Formula; Space group; Case; Theory; Remark; Isotropic ²⁷Al hyperfine coupling a [MHz]; Axial ²⁷Al hyperfine coupling b (A∥ = a + 2b) [MHz]
wurtzite AlN; P6₃mc, hexagonal; yttrium substitutional on aluminum adjacent to a lithium substitutional on aluminum (Y_{Al}–Li_{Al}), charge -1, spin 1/2, about Cs symmetry, nucleus: Al with 4 N at 1.84 to 1.91 Å, 1.84 Å from the atom with the most spin, mean of 2 alike; PBEsol on HSE06 geometries; the isotropic part lacks core polarization; -17.6; 0.66